OH-terminated α-cristobalite SiO$_2$(101) with 4.9 OH nm⁻² as single silanols, reaction O-TaCl3(OH)* + H2O → O-TaCl2(OH)2* + HCl (co-reactant's ligand exchange; following O-H* + TaCl5 → O-TaCl4* + HCl and then O-TaCl4* + H2O → O-TaCl3(OH)* + HCl; the grafted Ta is bonded to one O and one OH of the surface), periodic cell with a 1.63 nm² cross section / HSE06-D3(BJ)//r2SCAN+rVV10 (remark: not checked against measurements; includes a rearrangement of the surface) / adsorption energy before reaction (negative if bound): -1.03 eV
transition state of the gas-phase abstraction Ir(Me-amd)(CO)2 + OH → Ir(CH3NC(CH2)NCH3)(CO)2 + H2O, doublet path; Me-amd: N,N'-dimethylacetamidinate / ωB97X-D3(BJ) / C-H distance (breaking bond): 1.47 Å / C-H Mayer bond order (breaking bond): 0.50 / O-H distance (forming bond): 1.23 Å / O-H Mayer bond order (forming bond): 0.47
amorphous In-Zn oxide (In:Zn = 1:3), Zn atom (bonded to 4 O; 3.53 Å from the defect) at an O vacancy (charge +2; the missing O was bonded to 1 In and 2 Zn; nearest metals Zn at 2.2 Å, In at 2.2 Å, Zn at 2.2 Å, Zn at 2.5 Å and Zn at 2.8 Å) / HSE06 on r2SCAN geometries (remark: such values missed their lab check; a learned potential made the glass) / quadrupole coupling C_Q of ⁶⁷Zn: -17.2 MHz
amorphous form of HfF$_4$, ligand transfer F* + TiCl4 → Cl* + TiFCl3, which hands Cl to a top Hf atom (originally bonded to 6 F), lateral cell area of 1.39 nm² / ωB97M-V//r2SCAN+rVV10 (remark: not checked against measurements; one site of one small amorphous model) / energy of the most strongly bound state found (relative to the separated reactants): -1.13 eV / reaction energy (from the most strongly bound state found to the separated products): 1.07 eV
aqueous conversion of [La(C3H2O4)(OH)(H2O)6] (square antiprismatic, singlet, ligand bound by 1 carboxyl O) to [La(C3H2O4)(OH)(H2O)3] (octahedral, singlet, ligand bound by 2 carboxyl O), balanced by liquid water; ligand, in any protonation state: malonate / ωB97M-V/SMD//B3LYP-D4 with 12 explicit outer waters and a learned potential's vibrations (remark: not checked against measurements; unsure by about 10 kJ/mol) / standard Gibbs energy change at 25 °C: 23.0 kJ/mol
ordered In$_{0.125}$Al$_{0.875}$N in Cm, monoclinic, lithium replacing indium, ordered alloy / DFT-HSE06 / zero phonon line (electron capture at charge -1): 2.76 eV / relaxation energy (electron capture at charge -1): 0.82 eV / mean phonon energy (electron capture at charge -1): 73 meV / lower bound on the Huang Rhys factor (electron capture at charge -1): 11.2 / classical barrier to nonradiative capture (electron capture at charge -1): 1.15 eV / emission peak if radiative (electron capture at charge -1): 1.94 eV
ferroelectric Pca2_1 Hf$_{0.5}$Zr$_{0.5}$O$_2$(001) film sandwiched between W(110) electrodes under short-circuit conditions, 8 cation planes thick, ordered alloy, bcc W strained to fit the film, abrupt single-domain model, polarization counted from cubic fluorite, with Ta in place of the metal of the electrode's first plane at its top interface, at the top electrode / r2SCAN+rVV10 (remark: this method missed its lab check; includes any change in the interface's bonding) / change in the electron barrier on polarization switching (pointing away from the electrode minus toward it): -0.04 eV / effective screening length: -0.003 Å
gaseous RuBr(CO)3, name: bromotricarbonylruthenium / G0W0@ωB97X-D3(BJ)//ωB97X-D3(BJ) (remark: not checked against measurements) / binding energy of occupied level 13 (counted from the highest, with levels of like energy grouped): 17.1 eV / binding energy of occupied level 14 (counted from the highest, with levels of like energy grouped): 17.3 eV / binding energy of occupied level 15 (counted from the highest, with levels of like energy grouped): 19.4 eV / binding energy of occupied level 16 (counted from the highest, with levels of like energy grouped): 19.8 eV / binding energy of occupied level 17 (counted from the highest, with levels of like energy grouped): 20.1 eV / binding energy of occupied level 18 (counted from the highest, with levels of like energy grouped): 22.6 eV
C in Fd-3m, Mg on C's site next to O on C's site, charge -1, spin 1/2, about Cs symmetry, nucleus: C with 3 C at 1.48 to 1.50 Å and 1 Mg at 2.55 Å, with the most spin / DD-PBE0 on HSE06 geometries / isotropic ¹³C hyperfine coupling a: 140 MHz / axial ¹³C hyperfine coupling b (A∥ = a + 2b): 76.6 MHz / net spin on the atom (in its Voronoi cell): 0.647 electrons
N$_2$H$_4$ on Mo(321) precovered with 1.2 ethylbenzene molecules per nm², 1.67 nm² cell, PhEt: ethylbenzene / rev-vdW-DF2 / shortest bond from adsorbate N to surface Mo: 2.28 Å / longest N-H bond length within the adsorbate: 1.04 Å / N-N bond length within the adsorbate: 1.47 Å
ordered Hf$_{0.5}$Zr$_{0.5}$O$_2$ in Pc, monoclinic, complex formed by tungsten replacing hafnium and nitrogen replacing oxygen, polar orthorhombic phase, Hf and Zr in alternate (001) planes, charge -1, spin 1, on the O site with 2 Hf and 2 Zr at a mean 2.19 Å, about C1 symmetry, nucleus: W with 1 N at 2.05 Å and 6 O at 2.06 to 2.30 Å, part of the defect and with the most spin / DD-PBE0 on HSE06 geometries / net spin on the atom (in its Voronoi cell): 1.478 electrons
silicon–oxygen bond rupture by F⁻ in water for the SiF$_3$–OSn(OH)$_3$ cluster representing tin silicate, associative pathway, 3 additional explicit waters, etchant concentration 1 mol/L / LC-ωPBE-D3(BJ)/SMD//B3LYP-D4 (remark: this method missed its lab check; in ωB97M-V/SMD it lies below a neighboring minimum, so is no barrier from that side; includes the metal's uptake of water; the metal may hold too few waters; forms with a further bridge, which can be much lower, were left out) / Gibbs energy of the fourth transition state relative to the separated reactants (H transfer, 25 °C): -69.6 kJ/mol
reaction 1/2 [ScI3]2(g) + 4 SiCl4(g) + 7/2 H2(g) → ScSi(s) + 3 SiCl3I(g) + 7 HCl(g) / optB88-vdW//rev-vdW-DF2 (remark: this method missed its lab check, putting depositions too far uphill) / electronic reaction energy: 7.10 eV / reaction free energy with each gas at 1 bar (200 °C): 5.42 eV / reaction free energy with each gas at 1 bar (300 °C): 5.07 eV / reaction free energy with each gas at 1 bar (400 °C): 4.73 eV
Pt atom occupying an Ru site in amorphous Ru$_{37}$Ta$_{37}$N$_{26}$, averaged over the different sites / DFT-r2SCAN (remark: a learned potential made the glass) / Bader charge of Pt: -0.97 e / Bader volume of Pt: 18.8 Å³ / magnetic moment of Pt: 0 μB / distance from Pt to its nearest atom: 2.34 Å
anatase TiO$_2$ (I41/amd) doped with H on 0.781% of the O sites (4.6×10²⁰ cm⁻³), periodically repeated neutral dopants, lattice constants fixed at the undoped r2SCAN values, no SOC / TASK on r2SCAN geometries (remark: the same calculation in HSE06 missed its lab check) / Fermi level above the valence band edge: 3.238 eV / optical effective mass of the electrons: 0.853 m_e / unscreened plasma energy: 0.860 eV
C-doped GaSb (F-43m, 5.5×10²⁰ cm⁻³, 3.12% of Ga sites substituted), periodic doping, neutral charge state, lattice vectors held at pristine r2SCAN+rVV10 values, SOC off / LAK on r2SCAN geometries (remark: not checked against measurements) / theoretical mean energy of the majority-spin impurity band in the gap (above the valence band edge): 0.49 eV / theoretical bottom of the majority-spin impurity band in the gap (above the valence band edge): 0.00 eV / theoretical top of the majority-spin impurity band in the gap (above the valence band edge): 0.65 eV / filling of the majority-spin impurity band in the gap: 59 % / share on C of the majority-spin impurity band in the gap: 13 % / share on C's neighbors of the majority-spin impurity band in the gap: 38 %
oxygen vacancy (V_O) close to the interface between amorphous La$_2$O$_3$ and amorphous SiO$_2$, 2-coordinated site (all Si) in amorphous SiO$_2$, 5.8 Å away from interface 2 / HISS (remark: one site in one model; a metastable level in HSE06; the same calculation in HSE06 missed its lab check) / transition level above valence band of amorphous La2O3 (+1/0): 1.86 eV
Si(100)-(2×1):Cl with one Cl on each dimer atom, etch step Cl(g) → Cl (on its neighbour Si), with none of the surface's bonds parted (the first reaction of Cl• near the Si-Si back bond of (*Si)2(*SiCl)SiCl; doped with As; As in place of a subsurface Si, two bonds from the site), lateral cell area of 1.18 nm² / r2SCAN+rVV10 (remark: this method missed its lab check on barriers; a lower path may exist; another bond may react more easily; semilocal DFT tends to lower or remove radicals' barriers; the etchant has already bound at the start; the saddle may be that of another motion; without the halogen atom's spin-orbit coupling) / transition-state energy (relative to the separated reactants): -2.63 eV
N substituting for O, with F added, near the a-SiO$_2$/a-InGaZnO$_4$ interface, in the amorphous InGaZnO$_4$, 6.5 Å away from interface 1 / DFT-r2SCAN (remark: one site in one model; shallow levels aren't counted; includes a wider rearrangement of the stack; its depth differs with its charge) / stable charge with the Fermi level at the VBM of amorphous InGaZnO4: 4 e / stable charge with the Fermi level at the CBM of amorphous InGaZnO4: -2 e
perovskite-type NaTaO$_3$, (111)-oriented single-domain P21/c film, misfit strain u$_m$ = +2%, pseudocubic axes ordered a ≤ b ≤ c, 0 K, fixed-strain boundary conditions / r2SCAN+rVV10 with PBEsol's Born charges and ε∞ (remark: this method missed its lab check; its force constants are noisier than usual; the soft mode is very sensitive to the pseudopotentials) / mean static permittivity: 268 / static permittivity normal to the film: 206 / static permittivity along a: 216 / static permittivity along b: 216 / static permittivity along c: 371
CH$_3$N(CH$_3$)CH$_2$CH$_2$NCH$_3$(a) → CH$_3$N(CH$_3$)CH$_2$CHNCH$_3$(a) + H(a) on the Al-terminated (100) face of NiAl / RPBE//rev-vdW-DF2 (remark: not checked against measurements) / reaction energy (each species adsorbed separately): -0.53 eV
hexagonal GaN, complex formed by zinc replacing gallium and fluorine replacing nitrogen, charge 0, spin 1/2, about C1 symmetry, nucleus: N with 4 Ga at 1.93 to 1.95 Å, 1.95 Å from the atom with the most spin / r2SCAN on HSE06 geometries (remark: this charge is never the stable one; in a test radical the isotropic part was over 25% off the all-electron value) / isotropic ¹⁴N hyperfine coupling a: 37.5 MHz / axial ¹⁴N hyperfine coupling b (A∥ = a + 2b): 3.43 MHz
CdF2(111), reaction Cd(acac)2* → Cd vacancy + Cd(acac)2(g) at a top Cd atom (originally bonded to 7 F), 1.50 nm² cell / r2SCAN+rVV10 (remark: not checked against measurements) / desorption energy of the etch product: 3.90 eV
interstitial O near the interface of Si2N2O on Si(001), 0.6 Å into the Si from interface 2, bonded to 2 Si at charge 0, bonded to 2 Si at charge -2 / TASK (remark: one site in one model; its rebonding leaves an atom further out short of a bond; the defect moves or rebonds away from this site; the same calculation in HSE06 missed its lab check) / effective correlation energy U (charge -1): -4.34 eV